compound  space group  system  theory  plasma energy in r2SCAN, with any correction for spin-orbit coupling [eV]
orthorhombic LuNb2B4  Immm  -  the bands' velocities (r²SCAN, with PBEsol's spin-orbit correction)  4.55
tetragonal Ta3Cu  P4/mmm  spin-orbit: if heavy  the bands' velocities (r²SCAN, with PBEsol's spin-orbit correction)  4.54
tetragonal Ta2Mo  P4/nmm  -  the bands' velocities (r²SCAN, with PBEsol's spin-orbit correction)  7.13
tetragonal PbLa4Te3  I4/mmm  -  the bands' velocities (r²SCAN, with PBEsol's spin-orbit correction)  3.32
Y4Mg3Sn  R-3m  -  the bands' velocities (r²SCAN, with PBEsol's spin-orbit correction)  2.94
tetragonal Hf4ZrC4  I4/m  -  the bands' velocities (r²SCAN, with PBEsol's spin-orbit correction)  3.33
rhombohedral TiW7  R-3m  spin-orbit: if heavy  the bands' velocities (r²SCAN, with PBEsol's spin-orbit correction)  5.74
orthorhombic Hf3BN2  Immm  -  the bands' velocities (r²SCAN, with PBEsol's spin-orbit correction)  5.26
cubic ScHf3N4  Pm-3m  -  the bands' velocities (r²SCAN, with PBEsol's spin-orbit correction)  8.01
rhombohedral Y2Hf2N3  R-3m  spin-orbit: if heavy  the bands' velocities (r²SCAN, with PBEsol's spin-orbit correction)  2.99
monoclinic Y3Te2Se2  C2/m  -  the bands' velocities (r²SCAN, with PBEsol's spin-orbit correction)  3.02
B1 yttrium monoantimonide  -  -  the bands' velocities (r²SCAN, with PBEsol's spin-orbit correction)  2.05